{"formula": "B1 Br1 S3 Tl4", "sg": "Cm", "xc": "GGA-PBEsol", "formation enthalpy [eV per atom]": -0.44}
{"formula": "Ca2 Li1 Pd2", "sg": "Immm", "xc": "r²SCAN", "formation enthalpy [eV per atom]": -0.60}
{"formula": "Li2CaF4", "sg": "I4/mmm", "xc": "r²SCAN", "mean atomic volume [Å³ per atom]": 10.4}
{"formula": "Ag2 Ca1 O5 Sr2", "sg": "Immm", "xc": "r2SCAN+rVV10", "width of the transparency window above the lowest plasmon [eV]": 0.45, "hyperbolic bandwidth [eV]": 1.58, "chroma": 13, "CIELAB lightness": 50, "red–green coordinate a*": -8, "b*": 10}
{"formula": "Cs3 Na1 O2", "sg": "R-3m", "xc": "r2SCAN+rVV10 with independent particles and r2SCAN+rVV10's gap, where absorption reaches 1 per μm", "remark": "by direct transitions alone, 0.33 eV above the indirect gap", "photon energy at which the absorption coefficient reaches 1 μm⁻¹ [eV]": 1.46}
{"formula": "Bi2 In2 Se2 Te3", "sg": "R-3m", "xc": "r2SCAN+rVV10", "mean atomic volume [Å³ per atom]": 32.7}
{"formula": "Ba1 K1 Sb1", "sg": "P-62m", "xc": "r²SCAN", "me* [m0]": 0.34}
{"formula": "Cl1 Pb1 Se1 Tl1", "sg": "P4/mmm", "xc": "r2SCAN+rVV10", "formation enthalpy [eV per atom]": -0.82}
{"formula": "BaAgGe", "sg": "P-6m2", "xc": "r²SCAN", "magnetization M [μ_B/atom]": 0.00}
{"formula": "B1 Si1 V1", "sg": "Pnma", "xc": "r²SCAN", "mean atomic volume [Å³ per atom]": 10.0}
{"formula": "Ac1 Pd3", "sg": "R-3m", "xc": "r²SCAN", "D_calc [g/cc]": 11.30, "decomposition energy (negative if stable) [meV per atom]": 2, "cohesive energy Ec [eV per atom]": 4.71, "density of states at the Fermi energy [per eV per atom]": 0.40}
{"formula": "Br1 N3 Pb1", "sg": "Pnma", "xc": "HSE", "computed Eg^dir [eV]": 3.83}
{"formula": "Br1 Cl3 Ga1 Na1", "sg": "Cm", "xc": "HSE", "computed Eg^dir [eV]": 5.39}
{"formula": "Cu1 Ga5 O12 Ti2", "sg": "Pbam", "xc": "HSE", "computed Eg^dir [eV]": 2.92}
{"formula": "Li9B18P", "sg": "Amm2", "xc": "r²SCAN", "computed band-gap energy [eV]": 0.71}
{"formula": "As1 Li1 O5 Th3", "sg": "P4/nmm", "case": "temperature: 300", "xc": "Boltzmann equation in PBEsol", "PBEsol-BTE ⟨κ_lat⟩ at 300 K [W/mK]": 8.41, "smallest eigenvalue of κ_lat (PBEsol, phonon BTE, T = 300 K) [W/mK]": 3.02, "lattice thermal conductivity anisotropy κ_max/κ_min at 300 K (PBEsol, BTE)": 3.68, "average fractional linewidth Γ/ω at T = 300 K from the phonon BTE with PBEsol force constants [%]": 1.6, "relative contribution of phonon coherences to the lattice thermal conductivity at 300 K (BTE, PBEsol) [%]": 4}